We ran PBEsol+DMFT on VNbMo₂O₁₀ (space group P4mm, no. 99) and found that its long-time d-shell moment in the paramagnet (maximum over sites) is 0.626 μ_B and its maximum instantaneous local moment of a d shell is 1.592 μ_B.
When a neutral arsenic-site vacancy (site 4 of 4) in Ga₂AlAs₂Sb (space group Pm, no. 6) (24-atom supercell, referenced to the pure elements) is calculated with PBEsol+D3 (remark: doubtful: it includes the strain energy of another functional's geometry), the energy of formation is 3.3 eV.